Computed values

LDA run on (Be_Zn)_1 in wurtzite ZnO, 16-f.u. cell, stress-free (remark: not checked against measurements; the wurtzite cell's phonons weren't tested) finished: energy relative to the rock-salt phase = -274.1 meV per formula unit